Calculated properties

Formula & Symmetry & System & Theory & Calculated gap between filled and empty levels [eV] & Net spin moment of the cell [μB] & Largest spin moment on one atom [μB] \\
\hline
NbS2F2 & P-1 & neutral Nb vacancy, 30-atom cell & PBEsol0 & 1.842 & 1 & 0.312 \\